Simulation summary

Task: estimate the r2SCAN+rVV10 on rescaled rev-vdW-DF2 geometries result for inward hopping of F at the Si termination of CoSi2(111) (2.0 F atoms/nm², from its most stable site on the surface to that up to 2.58 Å deep) (remark: not checked against measurements; the thin clean slab is slightly more stable with its upper planes slid; the saddle leads to a state with a displaced host atom).
Answer: overall activation barrier Ea (not ZPE-corrected) 4.84 eV

Q: What does HISS + transition-state theory with a kT/h prefactor give for an O vacancy near the interface of La-doped HfO2/SiO2 on Si(001) (4.8 Å into the amorphous HfO2 from interface 2, the first interface of SiO2 with HfO2, total charge +1, reaction: H in the O vacancy → the vacancy + H on a nearby anion) (remark: one path at one site in one model; the products have a lower arrangement; not checked against measurements)?
A: The decadic logarithm of the ZPVE-corrected rate constant of the reverse reaction in s⁻¹ at 125 °C is 5.4 and the decadic logarithm of the ZPVE-corrected rate constant of the reverse reaction in s⁻¹ at 400 °C is 8.7.

Q: What does transition-state theory on rev-vdW-DF2//r2SCAN+rVV10 give for the etch step (*O)3Ge(OH) + HF(g) + H2O(g) → (*O)3GeF + H2O(g) + H2O(g) (HF replacing OH, with H2O as the proton's relay; Ge in place of the reacting Si atom) on hydroxylated (101) face of α-cristobalite (SiO2) bearing 4.9 Q³ silanols per nm² (1.63 nm² cell) (remark: r2SCAN+rVV10 missed its lab check on barriers; a lower path may exist; the products lie above the transition state)?
A: The log10 of the elementary-step rate constant in s⁻¹ from the adsorbed state at T = 25 °C is 0.8, the log10 of the elementary-step rate constant in s⁻¹ from the adsorbed state at T = 250 °C is 5.6 and the log10 of the elementary-step rate constant in s⁻¹ from the adsorbed state at T = 600 °C is 8.1.

Task: estimate the DFT (r2SCAN) result for an O atom (bonded to 2 In and 1 Zn; 2.91 Å from the defect) at an O vacancy holding two H (charge +2; as one H on metal and a hydroxyl; the missing O was bonded to 1 Ga and 3 Zn; nearest metals Zn at 1.8 Å, Zn at 1.9 Å, Zn at 2.7 Å, Ga at 3.1 Å and In at 3.4 Å) in InGaZnO4 in the amorphous state (remark: not checked against measurements; a learned potential made the glass; without the cell's charged background, about 0.2 eV higher per unit of positive charge; with the core hole its sign may differ).
Answer: O 1s XPS binding energy shift (initial-state approximation) referenced to the mean of all O sites in the defect-free film -0.34 eV and initial-state oxygen 1s core-electron binding energy minus that of the same atom without the defect 0.01 eV

Task: estimate the HSE06 (relaxed in HSE06) result for F_O in amorphous In-Ga oxide (In:Ga = 1:2) (at an O site originally bonded to Ga at 1.88 Å, Ga at 1.94 Å, Ga at 2.03 Å, Ga at 2.07 Å, Fermi level at the conduction band minimum, against ½F2 and ½O2) (remark: a learned potential made the glass; not checked against measurements; one site in one model; includes a lasting rearrangement of the glass).
Answer: energy of formation for charge state -1 0.76 eV

Q: What does hybrid DFT (HSE06) give for Cu incorporated on the Hf sublattice in ordered Hf0.5Zr0.5O2 in Pc, No. 7 (net spin 2 μB at charge -1 and 1 μB at charge -2) (remark: the host also self-traps holes; such barriers missed their lab check, and real ones can be far lower)?
A: The classical barrier to hole trapping by the defect in charge state -2, from configuration-coordinate curves is 0.07 eV and the hole capture barrier from Marcus theory (initial charge state -2) is 0.05 eV.

Task: estimate the harmonic transition-state theory on r2SCAN+rVV10//rev-vdW-DF2 result for the bond scission of adsorbed NH3 that gives NH2* and H* on copper (111) (remark: the same calculation in rev-vdW-DF2 missed its lab check on barriers).
Answer: lg(k_fwd/s⁻¹) at 200 °C -2.6, lg(k_fwd/s⁻¹) at 300 °C 0.0, lg(k_fwd/s⁻¹) at 400 °C 1.9, log10 of the reverse rate coefficient in s⁻¹ per surface site at 300 °C, for unit coverages of the reacting species 3.3 and log10 of the reactive uptake coefficient per gas-surface collision at T = 300 °C -8.4

Q: What does ωB97M-V//ωB97X-D3(BJ) give for the gas-phase dissociative ionization e⁻ + Ru(cod)(CO)2 → Ru(cod)(CO)⁺ + CO + 2 e⁻ (cod: 1,5-cyclooctadiene) (remark: not checked against measurements; far from the other functionals)?
A: The thermodynamic energy threshold E_thr at 0 K is 7.78 eV.